Calculated properties

GGA-PBEsol predicts that YScSe (P4/nmm, tetragonal) (in the YScTe lattice) has an elastic constant C33 of 76.30 GPa, an elastic constant C44 of 33.32 GPa, a Poisson's ratio (Hill average) of 0.215, a longitudinal speed of sound in a polycrystal of 3.943 km/s, a transverse speed of sound in a polycrystal of 2.375 km/s and an elastic Debye temperature of 270.5 K.
HSE gives Mg₂PbF₆ (P3̄1m, trigonal) an elastic constant C33 of 90.44 GPa, an elastic constant C44 of 38.07 GPa, a Poisson's ratio (Hill average) of 0.312, a longitudinal speed of sound in a polycrystal of 4.868 km/s, a transverse speed of sound in a polycrystal of 2.543 km/s and an elastic Debye temperature of 350.6 K.
BEEF-vdW gives RaNiCl₆ (R3̄m, rhombohedral) (in the RaPdCl₆ lattice) an elastic constant C33 of 53.41 GPa, an elastic constant C44 of 7.23 GPa, a Poisson's ratio (Hill average) of 0.335, a longitudinal speed of sound in a polycrystal of 2.300 km/s, a transverse speed of sound in a polycrystal of 1.147 km/s and an elastic Debye temperature of 124.9 K.
r²SCAN gives Cs₂AgCoCl₆ (P3̄m1, trigonal) an elastic constant C33 of 29.50 GPa, an elastic constant C44 of 1.85 GPa and a Poisson's ratio (Hill average) of 0.281.
GGA-PBEsol predicts that La3AuN3 (P4/mmm) has an elastic constant C33 of 307.1 GPa, an elastic constant C44 of 54.85 GPa, a Poisson's ratio (Hill average) of 0.280, a longitudinal speed of sound in a polycrystal of 5.023 km/s, a transverse speed of sound in a polycrystal of 2.778 km/s and an elastic Debye temperature of 352.1 K.
GGA-PBEsol predicts that ScZr₄TiGe₄ (P4/m, tetragonal) has an elastic constant C33 of 201.2 GPa, an elastic constant C44 of 106.8 GPa, a Poisson's ratio (Hill average) of 0.239, a longitudinal speed of sound in a polycrystal of 5.954 km/s, a transverse speed of sound in a polycrystal of 3.489 km/s and an elastic Debye temperature of 435.6 K.
GGA-PBEsol predicts that Ag₅Au₂ (I4/mmm, tetragonal) has an elastic constant C33 of 159.8 GPa, an elastic constant C44 of 53.55 GPa, a Poisson's ratio (Hill average) of 0.379, a longitudinal speed of sound in a polycrystal of 3.694 km/s, a transverse speed of sound in a polycrystal of 1.629 km/s and an elastic Debye temperature of 214.0 K.
GGA-PBEsol gives V₃Mo₂ (R3̄m, rhombohedral) an elastic constant C33 of 289.5 GPa, an elastic constant C44 of 99.33 GPa, a Poisson's ratio (Hill average) of 0.352, a longitudinal speed of sound in a polycrystal of 6.334 km/s, a transverse speed of sound in a polycrystal of 3.029 km/s and an elastic Debye temperature of 422.4 K.
LDA gives ZrSe₂ (R3̄m, rhombohedral) an elastic constant C33 of 40.50 GPa, an elastic constant C44 of 3.94 GPa and a Poisson's ratio (Hill average) of 0.303.
r²SCAN predicts that HfTaV2Ge2 (P4mm) has an elastic constant C33 of 360.1 GPa, an elastic constant C44 of 81.99 GPa and a Poisson's ratio (Hill average) of 0.323.
GGA-PBEsol predicts that AgZn2AlTe4 (I-42m) has an elastic constant C33 of 67.46 GPa, an elastic constant C44 of 28.11 GPa, a Poisson's ratio (Hill average) of 0.318, a longitudinal speed of sound in a polycrystal of 3.737 km/s, a transverse speed of sound in a polycrystal of 1.930 km/s and an elastic Debye temperature of 209.6 K.
GGA-PBEsol gives CsZn₄Sb₂As (P4/mmm, tetragonal) an elastic constant C33 of 35.81 GPa, an elastic constant C44 of 17.37 GPa, a Poisson's ratio (Hill average) of 0.312, a longitudinal speed of sound in a polycrystal of 2.882 km/s, a transverse speed of sound in a polycrystal of 1.508 km/s and an elastic Debye temperature of 170.5 K.